DFT results

[optB88-vdW//r2SCAN+rVV10] amorphous SiO2 surface with an OH density of 4.1 nm⁻², reaction O-H* + HfI4 → O-HfI3* + HI at a full inhibitor layer of acetic acid (bound by AcOH + OH* → C2H3O2* + H2O; 3.4 per nm²), 1.45 nm² surface unit cell (remark: not checked against measurements; a higher saddle may lie on the way; an unconfirmed saddle; one patch of a glass that a learned potential made; the slab has a lower form): transition-state energy (relative to the separated reactants) = -0.75 eV, activation barrier (from the adsorbed state) = 0.75 eV, shift of the transition-state energy by the inhibitor (inhibited less uninhibited surface, each at its best site) = 0.11 eV